At the DFT-PBE level, orthorhombic ordered Hf0.25Ti0.75O2 (Pmmm) (remark: doubtful) shows an average electron effective mass of 0.98 m₀.